Formula, Case, Theory, Remark, "Passivation energy with atoms taken from or released to N₂ and H₂ molecules, EF at mid-gap of In₀.₅Ga₀.₅As (negative exothermic) [eV]", "Passivation reaction energy (negative if exothermic) from NH3, releasing H2 (Fermi level at mid-gap of In0.5Ga0.5As) [eV]"
an As vacancy with added NH near the interface of Al2O3 on As-terminated In0.5Ga0.5As(001), "1.1 Å into the In0.5Ga0.5As from interface 1, the upper As-terminated (001) face of In0.5Ga0.5As against Al2O3", r2SCAN, one site in one model; not checked against measurements, -1.65, -0.66